DFT results

crystal & space group & functional & remark & result \\
\hline
MnH₂F₄ & Fdd2 & r2SCAN+U+rVV10 & - & crystallographic density Dx 3.13 g/cm^3; signed distance to the hull of all other phases (positive above) 19 meV per atom \\
paraelectric hexagonal yttrium manganate & P6₃/mmc & r2SCAN & - & ΔHf -3.0 eV atom⁻¹ \\
P₂H₄S₂ & C2/c & r2SCAN+D4 & - & ΔHf 0.0 eV atom⁻¹ \\
GdCrF₆ & Fm3̄m & PBE & - & net magnetization 0.5 μB/atom \\
KNiCl₃ (potassium trichloronickelate(II)) & Pm3̄m & r2SCAN+U+rVV10 & - & net magnetization 0.0 μB/atom \\
MnZnGa & P4/nmm & r2SCAN & - & average volume per atom 15 A^3/atom \\
YScS3 & Pnma & r2SCAN & the crystal is unstable & S release energy relative to solid S 1.90 eV per S atom \\
CsAsO3 & C2221 & r2SCAN & - & crystallographic density Dx 4.06 g/cm^3; signed distance to the hull of all other phases (positive above) 18 meV per atom; atomisation energy per atom 4.07 eV atom⁻¹ \\